Compound & Symmetry & Theory & Result & measured \\
\hline
HgIn2NpCl6 & R3 & r2SCAN+rVV10 & N_V (300 K) 1.1e+20 cm⁻³; separation of the two highest valence bands in the VBM spin channel 0.42 eV; absolute energy difference between the majority- and minority-spin VBMs 0.09 eV & - \\
CuInZrS3 & P21/m & r2SCAN & bulk modulus 38.2 GPa & - \\
HfTe5 & Cm & r2SCAN+rVV10 & G 15.0 GPa; Young modulus 36.9 GPa; Poisson's ratio ν 0.23; D_calc 6.97 g/cm3; bulk modulus 19.9 GPa; universal anisotropy 3.3 & HfTe5 (Cmcm): density 6.806 g/cm³ (298 K, pycnometry) \\
Ag2BiSnTe4 & P2/m & r2SCAN+rVV10 & heat of formation -0.19 eV per atom & - \\
V2W4Mo3 & P-3m1 & r2SCAN & theoretical band gap with SOC 0.00 eV & - \\
RbCuThSe3 & Cmcm & r2SCAN+rVV10 & Rb 4p orbital occupancy per atom 6.0; DOS-weighted average of E − E_VBM over occupied Rb 4p states -10.65 eV; Cu 3d orbital occupancy per atom 9.8; DOS-weighted average of E − E_VBM over occupied Cu 3d states -1.55 eV; Th 6d orbital occupancy per atom 2.4; Th 5f orbital occupancy per atom 0.7 & - \\
RhCu3Zn6 & P21/m & r2SCAN & Cu–Zn nearest-neighbor distance 2.50 Å; Rh–Zn nearest-neighbor distance 2.58 Å; nearest-neighbour spacing d(Zn–Zn) 2.60 Å & - \\
NiAuS2 & R-3m & r2SCAN + spin-orbit coupling & MAE/V -0.53 MJ/m³; magnetocrystalline energy -0.23 meV per magnetic atom & - \\